Simulation summary

With HSE, we obtain for (Mg, W)-codoped w-GaN with Mg on 12.5% and W on 4.17% of cation sites (zero pressure, one Ga40Mg6W2N48 SQS) (remark: the same calculation in r2SCAN+rVV10 missed its lab check) an optical permittivity perpendicular to c of 5.19 and an optical permittivity along c of 5.41. Calculations on wz-GaN with a cation-site Lu concentration of 33.3% ((0001) film, +2% biaxial strain, one Ga32Lu16N48 SQS) with GGA-PBEsol (remark: the same calculation in r2SCAN+rVV10 missed its lab check) yield an optical permittivity perpendicular to c of 6.44 and an optical permittivity along c of 6.63. Calculations on (Be, Ge)-codoped w-GaN with Be on 25% and Ge on 25% of cation sites (zero pressure, one Ga24Be12Ge12N48 SQS) with r2SCAN+rVV10 (remark: this method missed its lab check) yield an optical permittivity perpendicular to c of 5.27 and an optical permittivity along c of 5.44. Calculations on (Ca, Hf)-codoped w-Al0.67Sc0.33N with Ca on 4.17% and Hf on 4.17% of cation sites (zero pressure, one Al28Sc16Hf2Ca2N48 SQS) with DFT-LDA (remark: the same calculation in r2SCAN+rVV10 missed its lab check) yield an optical permittivity perpendicular to c of 5.56 and an optical permittivity along c of 5.88.